Simulation summary

| compound | symmetry | method | result |
|---|---|---|---|
| Li8PbSn2 | R-3m | DFT (r2SCAN) | average Bader volume of Li 4.0 Å^3; average Bader volume of Pb 62.3 Å^3; average Bader volume of Sn 52.9 Å^3 |
| Sc2GeS | R-3m | DFT (r2SCAN) | average Bader volume of Sc 11.2 Å^3; average Bader volume of Ge 29.3 Å^3; average Bader volume of S 26.3 Å^3 |
| Nb3Ni6Al2 | Im-3m | DFT (r2SCAN) | average Bader volume of Nb 16.0 Å^3; average Bader volume of Ni 13.6 Å^3; average Bader volume of Al 6.7 Å^3 |
| Sc3Pd2Al9 | Immm | DFT (r2SCAN) | average Bader volume of Sc 12.2 Å^3; average Bader volume of Pd 27.4 Å^3; average Bader volume of Al 16.6 Å^3 |
| ScZrCo | Cm | DFT (r2SCAN) | average Bader volume of Sc 13.2 Å^3; average Bader volume of Zr 21.1 Å^3; average Bader volume of Co 22.6 Å^3 |
| Ba2AgCuSe2F2 | P-4m2 | DFT (r2SCAN) | average Bader volume of Ag 19.5 Å^3; average Bader volume of Ba 24.4 Å^3; average Bader volume of Cu 15.3 Å^3; average Bader volume of Se 29.5 Å^3; average Bader volume of F 14.8 Å^3 |
| PtCu3 | I4/mmm | DFT (r2SCAN) | average Bader volume of Pt 17.7 Å^3; average Bader volume of Cu 10.8 Å^3 |
| Nb4Te17I4 | C2/c | r²SCAN+rVV10 | average Bader volume of Nb 14.7 Å^3; average Bader volume of Te 36.3 Å^3; average Bader volume of I 46.8 Å^3 |
| Re2Sb4O13 | P-1 | r²SCAN+rVV10 | average Bader volume of Re 11.6 Å^3; average Bader volume of Sb 19.0 Å^3; average Bader volume of O 15.1 Å^3 |
| C6H4N4O2Zn | P212121 | r²SCAN+rVV10 | average Bader volume of Zn 10.2 Å^3; average Bader volume of C 9.6 Å^3; average Bader volume of O 15.9 Å^3; average Bader volume of N 13.7 Å^3; average Bader volume of H 6.3 Å^3 |
| C10H14MnN8O2 | P-1 | r²SCAN+rVV10 | average Bader volume of Mn 9.8 Å^3; average Bader volume of C 7.9 Å^3; average Bader volume of O 16.4 Å^3; average Bader volume of N 16.7 Å^3; average Bader volume of H 6.1 Å^3 |
| C2H6O6Sr | P212121 | r²SCAN+rVV10 | average Bader volume of Sr 16.7 Å^3; average Bader volume of H 3.2 Å^3; average Bader volume of C 6.3 Å^3; average Bader volume of O 16.9 Å^3 |
| MgPd2In2 | P4/mbm | DFT (r2SCAN) | average Bader volume of Mg 7.2 Å^3; average Bader volume of Pd 22.7 Å^3; average Bader volume of In 20.2 Å^3 |
| Y2Ru3Ge5 | Ibam | DFT (r2SCAN) | average Bader volume of Y 15.1 Å^3; average Bader volume of Ru 19.3 Å^3; average Bader volume of Ge 17.4 Å^3 |
| Ba2Fe2Ge2N | C2/m | DFT (r2SCAN) | average Bader volume of Ba 27.1 Å^3; average Bader volume of Fe 14.8 Å^3; average Bader volume of Ge 29.0 Å^3; average Bader volume of N 14.9 Å^3 |
| CaMgPt | Pnma | DFT (r2SCAN) | average Bader volume of Ca 14.2 Å^3; average Bader volume of Mg 7.5 Å^3; average Bader volume of Pt 43.1 Å^3 |
| CsRuBr6 | F-43m | r²SCAN+rVV10 | average Bader volume of Cs 34.6 Å^3; average Bader volume of Ru 13.6 Å^3; average Bader volume of Br 35.9 Å^3 |
| manganese(III) sulfate | C2/c | r²SCAN+U | average Bader volume of Mn 8.7 Å^3; average Bader volume of S 3.5 Å^3; average Bader volume of O 15.2 Å^3 |
| Cs2Au2Se3 | C2/c | r²SCAN+rVV10 | average Bader volume of Cs 37.9 Å^3; average Bader volume of Au 29.1 Å^3; average Bader volume of Se 32.4 Å^3 |
| Ti2Si2O7 | C2/m | r²SCAN+U | average Bader volume of Ti 8.8 Å^3; average Bader volume of Si 2.7 Å^3; average Bader volume of O 14.1 Å^3 |
| W3Mo5 | Amm2 | DFT (r2SCAN) | average Bader volume of W 16.6 Å^3; average Bader volume of Mo 15.2 Å^3 |
| Hf4AuC2N | R-3m | DFT (r2SCAN) | average Bader volume of Hf 12.0 Å^3; average Bader volume of Au 25.4 Å^3; average Bader volume of C 13.8 Å^3; average Bader volume of N 12.7 Å^3 |
| nickel tetrafluoride | C2/m | r²SCAN+U+rVV10 | average Bader volume of Ni 9.1 Å^3; average Bader volume of F 13.2 Å^3 |
| Au3InSb2 | I4/mmm | DFT (r2SCAN) | average Bader volume of Au 24.8 Å^3; average Bader volume of In 19.2 Å^3; average Bader volume of Sb 22.8 Å^3 |
| ZnGa3ON3 | P1 | DFT (r2SCAN) | average Bader volume of Zn 10.7 Å^3; average Bader volume of Ga 9.3 Å^3; average Bader volume of O 13.1 Å^3; average Bader volume of N 13.7 Å^3 |
| RuPdGa2 | P4/mmm | DFT (r2SCAN) | average Bader volume of Ru 16.7 Å^3; average Bader volume of Pd 16.1 Å^3; average Bader volume of Ga 11.3 Å^3 |
| Sc4C | P-3m1 | DFT (r2SCAN) | average Bader volume of Sc 21.0 Å^3; average Bader volume of C 18.2 Å^3 |
| MgAgGa2 | P4/mmm | DFT (r2SCAN) | average Bader volume of Mg 6.0 Å^3; average Bader volume of Ag 22.4 Å^3; average Bader volume of Ga 20.7 Å^3 |
| InAlVF6 | P312 | r²SCAN+U | average Bader volume of In 31.4 Å^3; average Bader volume of Al 3.0 Å^3; average Bader volume of V 11.1 Å^3; average Bader volume of F 15.4 Å^3 |
| HfTiNi | Cmcm | DFT (r2SCAN) | average Bader volume of Hf 16.9 Å^3; average Bader volume of Ti 12.8 Å^3; average Bader volume of Ni 18.0 Å^3 |
| cesium dodecaborate | Fm-3 | DFT (r2SCAN) | average Bader volume of Cs 37.5 Å^3; average Bader volume of B 6.7 Å^3; average Bader volume of H 11.7 Å^3 |
| LaZrSb | P4/nmm | r²SCAN+rVV10 | average Bader volume of La 27.1 Å^3; average Bader volume of Zr 20.8 Å^3; average Bader volume of Sb 36.3 Å^3 |